Within r2SCAN+rVV10, the reaction AsH2C(CH3)3(g) → AsHC(CH3)3* + H* (dissociative adsorption; AsHC(CH3)3 goes to the Ga atom and H to the As atom) at the two atoms of one dimer (bare Ga and bare As) on bare GaAs(001)-c(4×4)α (dimer at the centre of its block, simulation cell of 1.28 nm²) is found to have a TS distance between the As and Ga atoms that become bonded of 2.44 Å, a TS distance between the H and As atoms that become bonded of 1.81 Å, a TS bond length of the As–H bond that is cleaved of 1.86 Å and a lower bound on the size of the imaginary frequency along the reaction coordinate at the TS of 718 1/cm.